compound	symmetry	system	method	result
Rb<sub>2</sub>Ag<sub>2</sub>ZrSeS<sub>3</sub>	P1	-	r2SCAN+rVV10	average volume per atom 28 Å^3/atom
Ca2SnSe3	P-3m1	-	r2SCAN+rVV10	formation enthalpy -1.7 eV atom⁻¹
Pd3Sb	I4/mmm	121Sb Mössbauer spectrum	r2SCAN meta-GGA	Sb Mössbauer shift δ (w.r.t. InSb) 0.62 mm/s; e²qQ for Sb 1.07 mm/s; electric field gradient V<sub>zz</sub> at Sb -2.45 ×10²¹ V/m²; Sb quadrupolar asymmetry parameter η<sub>Q</sub> 0.00
ordered RbBa<sub>0.5</sub>Ca<sub>0.5</sub>Cl<sub>3</sub>	P2<sub>1</sub>/c	-	r2SCAN+rVV10	E above hull 47 meV atom⁻¹; crystal binding energy relative to isolated atoms 4.04 eV atom⁻¹; density 2.85 g/cm3
Cs<sub>2</sub>AgRuCl<sub>6</sub>	P-3m1	-	r2SCAN+rVV10	basal-plane hole effective mass 3.7 m_e; hole effective mass along c 2.6 m_e
TiTeS	R-3m	-	r2SCAN+rVV10	G 19.6 GPa; Young's modulus E 48.9 GPa; lateral contraction ratio ν 0.25; density 4.84 g/cm3; B 28.1 GPa; A<sub>U</sub> 3.0
Ba<sub>4</sub>Zn	Pm-3m	-	r2SCAN meta-GGA	average volume per atom 59 Å^3/atom
Rh<sub>3</sub>Cu<sub>2</sub>Sb	P-3m1	-	r2SCAN meta-GGA	G 61.1 GPa; Young's modulus E 166 GPa; lateral contraction ratio ν 0.36; density 11 g/cm3; B 201 GPa; A<sub>U</sub> 3.2